According to r2SCAN+rVV10, a (210)-oriented yellow InCl surface has a specific surface energy of 0.24 J/m^2.